## CaMg2Hg2 (#139), lattice parameters set to CaMg2Au2 values
r2SCAN results
lowest optical phonon at the zone centre (negative if imaginary): 59.35 cm⁻¹

## Li5H4F (#166)
PET-MAD-S 1.6 (machine-learned potential) results
lowest optical phonon at the zone centre (negative if imaginary): 139.3 cm⁻¹